Calculated properties

## ScTiN2 (space group R-3m)
r²SCAN results
lowest principal plasma energy: 5.62 eV
ωp,mid/ωp,max (principal values): 1
flat-surface solar absorptance: 46 %
visible light transmittance of a film 10 nm thick: 70 %
−ε′/ε″ (633 nm): 0.10
optical reflectivity at a wavelength of 633 nm: 25 %

## HfZrN2 (space group R-3m), wavelength: 633, thickness: 10
r²SCAN results
lowest principal plasma energy: 2.61 eV
ωp,mid/ωp,max (principal values): 1
optical reflectivity at a wavelength of 633 nm: 64 %
−ε′/ε″ (633 nm): 0.17
L* value: 85
redness (a*): -4

## Ti7Si4N13 (space group R-3m)
r²SCAN results
lowest principal plasma energy: 0.02 eV
ωp,mid/ωp,max (principal values): 1
flat-surface solar absorptance: 48 %
visible light transmittance of a film 200 nm thick: 10 %
−ε′/ε″ (555 nm): 0.00
optical reflectivity at a wavelength of 555 nm: 7 %

## Pb2S3 (space group R-3m)
r²SCAN results
lowest principal plasma energy: 3.53 eV
ωp,mid/ωp,max (principal values): 1
flat-surface solar absorptance: 44 %
−ε′/ε″ (1550 nm): 0.29
optical reflectivity at a wavelength of 1550 nm: 68 %
ΔR between polarizations at 1550 nm: 1 points

## PtAl3O6H2 (space group P-3m1)
r²SCAN results
lowest principal plasma energy: 0.01 eV
ωp,mid/ωp,max (principal values): 1
flat-surface solar absorptance: 68 %
visible light transmittance of a film 200 nm thick: 12 %
−ε′/ε″ (555 nm): 0.00
optical reflectivity at a wavelength of 555 nm: 11 %

## Li15Mg9Pd11AgSn12 (space group P3m1), wavelength: 633, thickness: 10
GGA-PBEsol results
lowest principal plasma energy: 5.48 eV
ωp,mid/ωp,max (principal values): 1
spectral width of the transparent region above the lowest plasmon frequency: 0.00 eV
optical reflectivity at a wavelength of 633 nm: 22 %
−ε′/ε″ (633 nm): 0.10
L* value: 55

## K2Li2Ba4Ag4Po3Te9 (space group Pmm2), wavelength: 633, thickness: 10
GGA-PBEsol results
lowest principal plasma energy: 0.05 eV
ωp,mid/ωp,max (principal values): 1
spectral width of the transparent region above the lowest plasmon frequency: 0.00 eV
optical reflectivity at a wavelength of 633 nm: 19 %
−ε′/ε″ (633 nm): 0.00
L* value: 52

## NpB4 (space group P4/mbm), wavelength: 350, thickness: 10
r²SCAN results
lowest principal plasma energy: 2.35 eV
ωp,mid/ωp,max (principal values): 0.91
optical reflectivity at a wavelength of 350 nm: 36 %
−ε′/ε″ (350 nm): 0.00
L* value: 71
redness (a*): 1

## CsPrCuTe3 (space group Cmcm)
r²SCAN results
lowest principal plasma energy: 0.91 eV
ωp,mid/ωp,max (principal values): 0.68
flat-surface solar absorptance: 72 %
−ε′/ε″ (1550 nm): 1.23
optical reflectivity at a wavelength of 1550 nm: 61 %
ΔR between polarizations at 1550 nm: 60 points

## Cu2SeS3 (space group P21)
r2SCAN+rVV10 results
lowest principal plasma energy: 4.11 eV
ωp,mid/ωp,max (principal values): 0.99
flat-surface solar absorptance: 55 %
visible light transmittance of a film 10 nm thick: 73 %
−ε′/ε″ (633 nm): 0.00
optical reflectivity at a wavelength of 633 nm: 8 %

## Cu3BS4 (space group P-43m)
r²SCAN results
lowest principal plasma energy: 3.13 eV
ωp,mid/ωp,max (principal values): 1
flat-surface solar absorptance: 57 %
visible light transmittance of a film 200 nm thick: 7 %
−ε′/ε″ (555 nm): 0.00
optical reflectivity at a wavelength of 555 nm: 16 %

## Y6Sc7Te14 (space group R-3), wavelength: 633, thickness: 10
r²SCAN results
lowest principal plasma energy: 3.22 eV
ωp,mid/ωp,max (principal values): 0.94
optical reflectivity at a wavelength of 633 nm: 14 %
−ε′/ε″ (633 nm): 0.00
L* value: 44
redness (a*): 5

## Sr4Ta3VO12 (space group P4/mnc), wavelength: 555, thickness: 200
r²SCAN results
lowest principal plasma energy: 2.06 eV
ωp,mid/ωp,max (principal values): 0.88
spectral width of the transparent region above the lowest plasmon frequency: 0.21 eV
optical reflectivity at a wavelength of 555 nm: 6 %
−ε′/ε″ (555 nm): 0.00
L* value: 35

## Ni2RhIr2 (space group C2/m), wavelength: 633, thickness: 10
r²SCAN results
lowest principal plasma energy: 3.63 eV
ωp,mid/ωp,max (principal values): 0.94
optical reflectivity at a wavelength of 633 nm: 77 %
−ε′/ε″ (633 nm): 0.76
L* value: 90
redness (a*): -1

## Cu4MgNiGa2S8 (space group I-4m2), wavelength: 555, thickness: 200
r²SCAN results
lowest principal plasma energy: 0.58 eV
ωp,mid/ωp,max (principal values): 1
spectral width of the transparent region above the lowest plasmon frequency: 0.00 eV
optical reflectivity at a wavelength of 555 nm: 8 %
−ε′/ε″ (555 nm): 0.00
L* value: 35

## Rb3C6F2 (space group P-3m1)
r²SCAN results
lowest principal plasma energy: 0.59 eV
ωp,mid/ωp,max (principal values): 1
flat-surface solar absorptance: 52 %
visible light transmittance of a film 10 nm thick: 97 %
−ε′/ε″ (633 nm): 0.98
optical reflectivity at a wavelength of 633 nm: 56 %

## Ca4NdO5 (space group I4/m)
r²SCAN results
lowest principal plasma energy: 3.37 eV
ωp,mid/ωp,max (principal values): 0.85
flat-surface solar absorptance: 54 %
visible light transmittance of a film 10 nm thick: 96 %
−ε′/ε″ (633 nm): 0.16
optical reflectivity at a wavelength of 633 nm: 30 %

## Ba5Sr2La6Mg16Au18Te13 (space group P4/mmm), wavelength: 633, thickness: 10
r²SCAN results
lowest principal plasma energy: 0.06 eV
ωp,mid/ωp,max (principal values): 1
optical reflectivity at a wavelength of 633 nm: 67 %
−ε′/ε″ (633 nm): 1.14
L* value: 79
redness (a*): 2

## NaLiY3Te2Se3 (space group R3m)
r2SCAN+rVV10 results
lowest principal plasma energy: 0.16 eV
ωp,mid/ωp,max (principal values): 1
flat-surface solar absorptance: 73 %
visible light transmittance of a film 10 nm thick: 76 %
−ε′/ε″ (633 nm): 0.00
optical reflectivity at a wavelength of 633 nm: 34 %

## MgHf2N3 (space group P-3m1)
r²SCAN results
lowest principal plasma energy: 2.31 eV
ωp,mid/ωp,max (principal values): 1
flat-surface solar absorptance: 53 %
visible light transmittance of a film 10 nm thick: 58 %
−ε′/ε″ (633 nm): 0.13
optical reflectivity at a wavelength of 633 nm: 43 %

## Cs3Ge (space group P1), wavelength: 555, thickness: 200
r²SCAN results
lowest principal plasma energy: 1.45 eV
ωp,mid/ωp,max (principal values): 0.84
spectral width of the transparent region above the lowest plasmon frequency: 0.00 eV
optical reflectivity at a wavelength of 555 nm: 10 %
−ε′/ε″ (555 nm): 0.00
L* value: 39

## In2Ga3O7 (space group P63/mmc)
r²SCAN results
lowest principal plasma energy: 1.09 eV
ωp,mid/ωp,max (principal values): 1
flat-surface solar absorptance: 57 %
visible light transmittance of a film 10 nm thick: 98 %
−ε′/ε″ (633 nm): 0.00
optical reflectivity at a wavelength of 633 nm: 6 %

## Cs7B12H12 (space group Pm-3), wavelength: 555, thickness: 200
r²SCAN results
lowest principal plasma energy: 1.35 eV
ωp,mid/ωp,max (principal values): 1
spectral width of the transparent region above the lowest plasmon frequency: 5.21 eV
optical reflectivity at a wavelength of 555 nm: 3 %
−ε′/ε″ (555 nm): 0.00
L* value: 23

## Ba2TaO4 (space group P4/mmm)
r²SCAN results
lowest principal plasma energy: 0.78 eV
ωp,mid/ωp,max (principal values): 1
flat-surface solar absorptance: 54 %
visible light transmittance of a film 10 nm thick: 96 %
−ε′/ε″ (633 nm): 0.06
optical reflectivity at a wavelength of 633 nm: 22 %

## HfNb2S9 (space group P21/m), wavelength: 633, thickness: 10
r²SCAN results
lowest principal plasma energy: 0.67 eV
ωp,mid/ωp,max (principal values): 0.42
optical reflectivity at a wavelength of 633 nm: 32 %
−ε′/ε″ (633 nm): 0.00
L* value: 62
redness (a*): 2

## SiAs2Se4 (space group Pccm)
r²SCAN results
lowest principal plasma energy: 0.42 eV
ωp,mid/ωp,max (principal values): 0.85
flat-surface solar absorptance: 39 %
visible light transmittance of a film 10 nm thick: 57 %
−ε′/ε″ (633 nm): 0.51
optical reflectivity at a wavelength of 633 nm: 62 %

## Hf2ONCl2 (space group R3m)
r²SCAN results
lowest principal plasma energy: 0.04 eV
ωp,mid/ωp,max (principal values): 1
flat-surface solar absorptance: 75 %
visible light transmittance of a film 10 nm thick: 84 %
−ε′/ε″ (633 nm): 0.00
optical reflectivity at a wavelength of 633 nm: 25 %

## Tl2HgCdO4 (space group P4/mmm)
r²SCAN results
lowest principal plasma energy: 4.17 eV
ωp,mid/ωp,max (principal values): 0.76
flat-surface solar absorptance: 56 %
visible light transmittance of a film 10 nm thick: 85 %
−ε′/ε″ (633 nm): 0.00
optical reflectivity at a wavelength of 633 nm: 18 %

## Pt3Te26 (space group C2/m), wavelength: 633, thickness: 10
r²SCAN results
lowest principal plasma energy: 0.68 eV
ωp,mid/ωp,max (principal values): 0.95
optical reflectivity at a wavelength of 633 nm: 57 %
−ε′/ε″ (633 nm): 0.29
L* value: 80
redness (a*): -1

## Pt2Te13 (space group P21/m), wavelength: 633, thickness: 10
r²SCAN results
lowest principal plasma energy: 0.66 eV
ωp,mid/ωp,max (principal values): 0.96
optical reflectivity at a wavelength of 633 nm: 56 %
−ε′/ε″ (633 nm): 0.27
L* value: 78
redness (a*): 1

## MgSc2S3 (space group Immm)
r2SCAN+rVV10 results
lowest principal plasma energy: 2.77 eV
ωp,mid/ωp,max (principal values): 0.92
flat-surface solar absorptance: 47 %
visible light transmittance of a film 10 nm thick: 80 %
−ε′/ε″ (633 nm): 1.08
optical reflectivity at a wavelength of 633 nm: 56 %

## LuS2 (space group P4/nmm)
r²SCAN results
lowest principal plasma energy: 0.18 eV
ωp,mid/ωp,max (principal values): 1
flat-surface solar absorptance: 44 %
visible light transmittance of a film 10 nm thick: 86 %
−ε′/ε″ (633 nm): 0.67
optical reflectivity at a wavelength of 633 nm: 62 %